LAK on r²SCAN geometries run on amorphous phase of In-Ga-Zn-O with 2:1:2 cation stoichiometry, In atom (bonded to 6 O at 2.07 to 2.40 Å), defect-free quenched configuration #7 (remark: such values missed their lab check, which had only other elements; a learned potential made the glass) finished: C_Q (e²qQ/h) of ¹¹⁵In = 302 MHz